Computed values

Compound	Symmetry	Theory	net spin moment [μ_B/atom]
CsTeO2F	Cm, No. 8	r²SCAN	0.00